DFT-PBEsol gives the band of the antisymmetric C-H stretch of CH2 bonded to C and N (2 modes per cell) at the reacting site after the step O-H* + SiMe3(NEt2) → O-SiMe2(NEt2)* + CH4 on amorphous SiO2 slab bearing 4.1 OH per square nanometer of surface (in-plane cell area of 1.5 nm²) (remark: not checked against measurements; one small patch, and a learned potential made the glass; the product may have lower forms; rough, from few k-points) an infrared intensity (per cell, summed over both in-plane directions) of 8.0 km/mol.